First-principles data

zirconium titanium molybdenum carbide Zr3TiMoC5 [Cm], neutral C-site vacancy (site 5 of 5), 30-atom simulation cell, with respect to the elemental phases
functional: PBEsol
E_f: -0.63 eV

vanadium hafnium niobium carbide VHfNbC3 [P3m1], neutral Hf-site vacancy, 24-atom simulation cell, with respect to the elemental phases
functional: LDA
remark: doubtful: it includes the strain energy of another functional's geometry
E_f: 7.50 eV

Sn4SiGe3 [Pm], neutral Ge-site vacancy (next to 1 Si and 3 Sn), 32-atom simulation cell, with respect to the elemental phases
functional: PBEsol
remark: doubtful: a label or description may not fit the structure that was computed
E_f: 0.38 eV

niobium molybdenum rhenium sulfide NbMo2ReS8 [Pmm2], neutral Mo-site vacancy (site 1 of 2), 24-atom simulation cell, with respect to the elemental phases
functional: r2SCAN
remark: doubtful: it includes the strain energy of another functional's geometry
E_f: 5.53 eV

intermetallic Y5Sc3 [P4mm], neutral native Sc interstitial, 32-atom supercell, Sc-rich conditions
functional: PET-OMat-S (machine-learned potential)
E_f: 1.55 eV

intermetallic ScRuGa [P-62m], neutral Ru antisite on the Ga site (next to 3 Ru and 6 Sc), 27-atom simulation cell, with respect to the elemental phases
functional: HSE06
remark: doubtful: it includes the strain energy of another functional's geometry
E_f: 1.60 eV

intermetallic V6RuPd [Pm-3], neutral Ru antisite on the vanadium site, 32-atom simulation cell, with respect to the elemental phases
functional: PBEsol
E_f: 0.02 eV

Ag2HgGeS2Se2 [C2], neutral Se-on-S antisite, 32-atom cell, from the pure elements
functional: LDA
E_f: 0.35 eV

Hf2CN [R3m], neutral C-site vacancy, 28-atom simulation cell, with respect to the elemental phases
functional: MACE-MPA-0 (machine-learned potential)
E_f: 1.59 eV

Ga6AsSb5 [R3], neutral Sb vacancy (site 2 of 3), 24-atom cell, from the pure elements
functional: r2SCAN+SOC
remark: doubtful: it includes the strain energy of another functional's geometry
E_f: 2.84 eV

Zn2PBr [I-42d], neutral P antisite on the Br site, 32-atom simulation cell, with respect to the elemental phases
functional: LDA
remark: doubtful: it includes the strain energy of another functional's geometry
E_f: 3.21 eV

intermetallic SrAg2GaSn [Imm2], neutral Sr-site vacancy, 25-atom simulation cell, with respect to the elemental phases
functional: r2SCAN+SOC
remark: doubtful: it includes the strain energy of another functional's geometry
E_f: 3.05 eV

Li2In2STe3 [C2], neutral S antisite on the Te site (site 1 of 2), 32-atom simulation cell, with respect to the elemental phases
functional: PBEsol
E_f: -0.54 eV

osmium silicide OsSi [Pm-3m], neutral Os-site vacancy, 32-atom supercell, Si-rich conditions
functional: PET-OMAD-S (machine-learned potential)
E_f: 0.90 eV

barium bismuth oxide Ba5Bi2O2 [P4/mmm], neutral Ba-site vacancy (13-fold site), 36-atom simulation cell, with respect to the elemental phases
functional: HSE06
remark: doubtful: it includes the strain energy of another functional's geometry
E_f: 3.77 eV

Ga3NP2 [I-4m2], neutral native Ga interstitial, 30-atom simulation cell, with respect to the elemental phases
functional: WC
remark: doubtful: it includes the strain energy of another functional's geometry
E_f: 1.70 eV

IrCo6Ni [P-6m2], neutral Co vacancy (site 2 of 2), 24-atom cell, from the pure elements
functional: r2SCAN
E_f: 1.90 eV

niobium vanadium nitride Nb3V2N5 [P-6m2], neutral vanadium-site vacancy, 40-atom simulation cell, with respect to the elemental phases
functional: PBEsol
E_f: 4.43 eV

Ga4AlAs2Sb3 [Cm], neutral Ga vacancy (next to 2 As and 2 Sb), 30-atom cell, from the pure elements
functional: BEEF-vdW
remark: doubtful: it includes the strain energy of another functional's geometry
E_f: 1.97 eV

intermetallic La2NiGa10 [I4/mmm], neutral Ga-site vacancy (site 3 of 4), 26-atom simulation cell, with respect to the elemental phases
functional: r2SCAN+SOC
remark: doubtful: it includes the strain energy of another functional's geometry
E_f: 0.85 eV

indium gallium aluminum arsenide In3Ga2Al3As8 [Cm], neutral Al antisite on the In site (site 2 of 3), 48-atom simulation cell, with respect to the elemental phases
functional: HSE06
remark: doubtful: it includes the strain energy of another functional's geometry
E_f: -0.70 eV

MgGaAlO4 [C2/m], neutral O vacancy (next to 3 Ga and 2 Mg), 42-atom cell, from the pure elements
functional: PBEsol
E_f: 4.99 eV

CaCu2GaGe [Imm2], neutral Ge vacancy, 25-atom cell, from the pure elements
functional: r2SCAN
E_f: 1.64 eV

In4Ga4P7As [P1], neutral P-site vacancy (site 3 of 7), 32-atom simulation cell, with respect to the elemental phases
functional: r2SCAN
remark: doubtful: it includes the strain energy of another functional's geometry
E_f: 2.38 eV